Calculated properties

Crystal, Case, Functional, Remark, Conduction band minimum below the vacuum level [eV]
Ge3S4Se2, 2D sheet, PBEsol, doubtful, 5.59
Mo2SeTe3, "2D sheet, +1% uniaxial strain in its plane, at right angles to a shortest lattice vector", r2SCAN, doubtful, 3.62
SnPbSSe, 2D sheet, AM05, doubtful, 2.77
germanium monosulfide (GeS), "2D sheet, +0.75% uniaxial strain along a shortest lattice vector", PBE+D3, -, 3.32
antimony oxysulfide (Sb2OS2), "2D sheet, +2.4% uniaxial strain in its plane, at right angles to a shortest lattice vector", PBEsol, -, 3.46
MgI2, sheet, r2SCAN, -, 2.50
palladium ditelluride (PdTe2), 2D sheet, HSE06@PBE, -, 3.74
molybdenum diselenide (MoSe2), 2D sheet, HSE06@PBE, -, 3.33
platinum diselenide (PtSe2), "2D sheet, +2.4% biaxial strain in its plane", revPBE, -, 4.48
ZrSSe, "2D sheet, +2% biaxial strain in its plane", PBEsol, doubtful, 5.09
gallium trichloride (GaCl3), "2D sheet, on the lattice of ScCl3", r2SCAN, -, 4.38
Sn3ICl5, 2D sheet, PBEsol, doubtful, 4.14